Calculated properties

Q: What does LDA give for LaFeTe3 [Pm-3m] (remark: doubtful)?
A: The atomic volume is 25.7 A^3/atom.

Task: estimate the PBEsol result for TlLiI2 [P4/mmm].
Answer: enthalpy of formation -0.91 eV per atom

Q: What does revPBE+D3(BJ) give for wurtzite AlAs [P63mc] (+3% biaxial strain in the (0001) plane, other dimensions held)?
A: The strain energy is 22.26 meV per atom and the mean in-plane normal stress in the tension-positive convention is 5.044 GPa.

Task: estimate the GFN1-xTB (tight binding) result for IrCo3Si4 [R3].
Answer: compression modulus 172 GPa